First-principles data

trigonal AlGeP [P3m1] | r2SCAN | magnetic moment per atom: 0.0 μB/atom
Sr2Pt6Al [C2/m] | r2SCAN+rVV10 | magnetic moment per atom: 0.0 μB/atom